Mg-Ir-Al compound Mg$_2$IrAl$_3$ [P6$_3$/mmc], (10$\bar{1}$0) face, t$_{film}$ = 13.6 Å
functional: r2SCAN meta-GGA
surface energy per unit area: 0.98 J m-2

Pb$_4$SrSe$_2$S$_3$ [Immm]
functional: HSE06 hybrid DFT
theoretical band gap: 1.43 eV

Fe-Pd-Ni compound Fe$_3$PdNi$_4$ [Pmma]
functional: r2SCAN meta-GGA
unit-cell edge length a: 8.278 Å
b-axis length: 5.120 Å
lattice parameter c: 4.391 Å

Al$_8$Cu$_2$Pt$_2$Ca$_3$Sr [Cm]
functional: BEEF-vdW
remark: doubtful: it includes the strain energy of another functional's geometry
mixing energy relative to Sr$_2$PtCuAl$_4$ and Ca$_2$PtCuAl$_4$ in the Amm2 structure: 6.316 meV atom⁻¹

V-Mo-Cr compound V$_8$Mo$_4$Cr [C2/m], (001) face, t$_{film}$ = 9.1 Å
functional: DFT (PBEsol)
DOS near E$_F$ (about ±0.2 eV): 1.081 states/eV per atom

Pd$_3$Ti$_3$Si$_2$Ge [P$\bar{6}$]
functional: PET-MAD-S 1.6 (machine-learned potential)
incompressibility: 164 GPa

Sc$_2$Al$_3$Ge$_2$ (scandium aluminum germanide) [C2/m]
functional: BEEF-vdW
DOS near E$_F$ (about ±0.4 eV): 0.327 states/eV per atom

Mn-Ag-Zn compound MnAgZn [P4/nmm], (110) face, t$_{film}$ = 7.9 Å
functional: DFT (PBEsol)
vacuum work function: 4.74 eV

1T-TaS$_2$
functional: r²SCAN+D3(BJ)
DOS near E$_F$ (about ±0.2 eV): 0.509 states/eV per atom
avg. Fermi velocity v$_F$: 5.263 10⁵ m/s

Ir-Zn compound Ir$_3$Zn$_2$ [R$\bar{3}$m]
functional: HSE06 hybrid DFT
remark: doubtful: it includes the strain energy of another functional's geometry
ΔE$_f$: -0.16 eV/atom

MoIr3Al2 [P4/mmm]
functional: PET-OMAD-S (machine-learned potential)
mean atomic volume: 13.8 Å3/atom

BiSb3S2Te4 [Pm]
functional: r²SCAN+D3(BJ)
theoretical band gap: 0.45 eV

La-Cu-Zn compound La$_5$Cu$_4$Zn [P4/mmm], (101) face, t$_{film}$ = 10.6 Å
functional: r²SCAN+rVV10
DOS near E$_F$ (about ±0.2 eV): 0.867 states/eV per atom

Ga5P4Sb [I-4], neutral O interstitial, 30-atom cell, from the pure elements
functional: PBEsol+D3(BJ)
remark: doubtful: it includes the strain energy of another functional's geometry
energy of formation: -1.49 eV

GaAlZn$_2$Au$_4$La$_2$ [C222]
functional: MACE-MPA-0 (machine-learned potential)
incompressibility: 80 GPa

L12-ordered Pt$_3$Cr, Sn substitutional on Cr, substitution level 1/8
functional: HSEsol
remark: doubtful
M$_{tot}$ per cell: 23.26 μ_B

Mg4CuIn [C2/c], (010) surface, 12.4 Å film
functional: HSE06 hybrid DFT
DOS near E$_F$ (about ±0.2 eV): 0.357 states/eV per atom

NbSe$_5$ (niobium selenide) [Cmcm]
functional: rVV10
ΔE$_f$: -0.37 eV/atom

RbCuMnTeS [C2221]
functional: DFT (PBEsol)
remark: not the ground state
mean atomic volume: 24.6 Å3/atom

Fe$_3$PbGe$_2$ (iron lead germanide) [P6/mmm]
functional: LDA (VWN)
magnetization M: 0.55 μB/atom

Ti-Pd-Zn compound TiPd$_2$Zn$_3$ [P4mm]
functional: DFT-LDA
magnetization M: 0.00 μB/atom

full-Heusler AlCo$_2$Mn, Pb substitutional on Mn, substitution level 1/8
functional: BEEF-vdW
DOS near E$_F$ (about ±0.4 eV): 0.716 states/eV per atom
near-E$_F$ spin polarization: 43.66 %
M$_{tot}$ per cell: 29.39 μ_B
maximum site-projected spin moment: 2.877 μ_B

Ca-Cu-In compound CaCu$_4$In$_8$ [C2/m], neutral antisite Cu on the In sublattice (10-fold site), simulation box of 26 atoms
functional: SOGGA
DOS near E$_F$ (about ±0.4 eV): 0.332 states/eV per atom

CuBC$_4$N$_4$ [P$\bar{4}$3m], Mo substitutional on Cu, substitution level 1/4
functional: HSE12s
remark: doubtful: the run may have ended in a false, metastable or unconverged electronic or spin state
theoretical largest spacing between adjacent energy levels near the Fermi level: 1.423 eV